Calculated properties

Li$_{i}$ in orthorhombic strontium bismuth tantalum oxide in Cmc2$_1$, #36 was studied in r2SCAN, where its Bader charge of the Li atom (defect charge +1) equals 0.88 e.